Calculated properties

DD-PBE0 on HSE06 geometries run on m-ZrO2, zirconium-site copper (Cu_Zr), charge 0, spin 1/2, about C1 symmetry, nucleus: Zr with 7 O at 2.04 to 2.27 Å, 4.74 Å from the atom with the most spin (remark: not checked against measurements) finished: quadrupole coupling eQVzz/h of ⁹¹Zr = -38.8 MHz
DD-PBE0 on HSE06 geometries run on ordered Hf0.5Zr0.5O2 (Pc), complex of an oxygen vacancy defect and hafnium-site aluminum (Vac_O–Al_Hf), polar orthorhombic phase, Hf and Zr in alternate (001) planes, charge 0, spin 1/2, on the O site with 2 Hf and 2 Zr at a mean 2.19 Å, about C1 symmetry, nucleus: Zr with 6 O at 2.04 to 2.28 Å, 3.45 Å from the atom with the most spin (remark: not checked against measurements) finished: quadrupole coupling eQVzz/h of ⁹¹Zr = 48.6 MHz